Computed values

With r²SCAN+rVV10, we obtain for the antipolar Pbca phase of ZrO2 with Zn and W substituted on 3.12% and 3.12% of the cation sites, respectively (σ = 0, single SQS configuration, Zr30ZnWO64) a mean Bader charge of Zn of 1.42 e, a mean Bader charge of Zr of 2.69 e, a mean Bader charge of W of 3.14 e and a mean Bader charge of O of -1.33 e. With r²SCAN+rVV10, we obtain for Zn0.67Mg0.33O with 4.17% of anion sites occupied by Se, in the layered hexagonal form held flat (σ = 0, single SQS configuration, Zn32Mg16O46Se2) a mean Bader charge of Zn of 1.27 e, a mean Bader charge of Mg of 1.74 e, a mean Bader charge of O of -1.45 e and a mean Bader charge of Se of -0.93 e. Calculations on cation-deficient rocksalt Zn0.67Mg0.33O with 4.17% Sc and 2.08% compensating vacancies on the cation sublattice (σ = 0, single SQS configuration, Zn29Mg16Sc2O48) with r²SCAN+rVV10 yield a mean Bader charge of Zn of 1.32 e, a mean Bader charge of Mg of 1.75 e, a mean Bader charge of Sc of 2.07 e and a mean Bader charge of O of -1.47 e.